Computed values

## silanol-terminated SiO₂(101) in the α-cristobalite structure, αOH = 4.9 OH/nm² (single silanols only), reaction O-Mn(EtCp)* + H2O + H2O → O-Mn(OH)* + EtCpH + H2O (co-reactant's ligand exchange; following O-H* + Mn(EtCp)2 → O-Mn(EtCp)* + EtCpH; the grafted Mn is bonded to one O and one OH of the surface), surface supercell of 1.63 nm²
HSE06-D3(BJ)//r2SCAN+rVV10 results
remark: r2SCAN+rVV10 missed its lab check on barriers
ΔE‡ (from the adsorbed state): 1.15 eV
TS energy vs. separated reactants: -0.52 eV
activation energy of the reverse reaction starting from the adsorbed products: 0.98 eV
overall activation energy, largest rise from any state to a later one, with desorption included: 1.99 eV